Simulation summary

Cu2ZnSiTe2Se2 in C2 | the study of doping limits (r²SCAN, against HSE06's band edges) | n-type dopability limit below the conduction-band minimum (CBM) 0.95 eV | lowest Fermi level attainable by p-type doping, referenced to the VBM -0.09 eV
Cu2BeGeTe4 in I-4 | the study of doping limits (r²SCAN, against HSE06's band edges) | n-type dopability limit below the conduction-band minimum (CBM) 0.194 eV | lowest Fermi level attainable by p-type doping, referenced to the VBM -0.15 eV
Zn2NI in Pnma | the study of doping limits (r²SCAN+rVV10, against HSE06's band edges) | n-type dopability limit below the conduction-band minimum (CBM) -0.41 eV | lowest Fermi level attainable by p-type doping, referenced to the VBM 1.58 eV | higher of the two doping limits, each measured into the gap from its band edge 1.58 eV
chalcopyrite ZnSiAs2 in I-42d | the study of doping limits (r²SCAN, against HSE06's band edges) | n-type dopability limit below the conduction-band minimum (CBM) 0.444 eV | lowest Fermi level attainable by p-type doping, referenced to the VBM -0.37 eV
Na4MgGe2Se6 in C2 | the study of doping limits (r²SCAN, against HSE06's band edges) | n-type dopability limit below the conduction-band minimum (CBM) 1.30 eV | lowest Fermi level attainable by p-type doping, referenced to the VBM 0.48 eV | higher of the two doping limits, each measured into the gap from its band edge 1.30 eV
Cu2ZnSnSe2S2 in Fmm2 | the study of doping limits (r²SCAN, against HSE06's band edges) | n-type dopability limit below the conduction-band minimum (CBM) 0.35 eV | lowest Fermi level attainable by p-type doping, referenced to the VBM 0.01 eV | lower of the two doping limits, each measured into the gap from its band edge 0.01 eV
chalcopyrite MgSnAs2 | the study of doping limits (r²SCAN, against HSE06's band edges) | n-type dopability limit below the conduction-band minimum (CBM) -0.32 eV | lowest Fermi level attainable by p-type doping, referenced to the VBM 0.36 eV | lower of the two doping limits, each measured into the gap from its band edge -0.32 eV
ordered HgGeAs0.5P1.5 in C2 | the study of doping limits (r²SCAN, against HSE06's band edges) | n-type dopability limit below the conduction-band minimum (CBM) -0.46 eV | lowest Fermi level attainable by p-type doping, referenced to the VBM -0.02 eV
PrSiS3 in P2_1/c | the study of doping limits (r²SCAN, against HSE06's band edges) | n-type dopability limit below the conduction-band minimum (CBM) 0.71 eV
Ba3Sn2 in P4_32_12 | the study of doping limits (r²SCAN+rVV10, against HSE06's band edges) | n-type dopability limit below the conduction-band minimum (CBM) -0.22 eV | lowest Fermi level attainable by p-type doping, referenced to the VBM -0.42 eV
Cu3VTe2Se2 in Cmm2 | the study of doping limits (r²SCAN, against HSE06's band edges) | n-type dopability limit below the conduction-band minimum (CBM) -0.04 eV | lowest Fermi level attainable by p-type doping, referenced to the VBM -0.41 eV
ordered In0.75Ga1.25O3 in Ia-3d | the study of doping limits (r²SCAN, against HSE06's band edges) | n-type dopability limit below the conduction-band minimum (CBM) -1.24 eV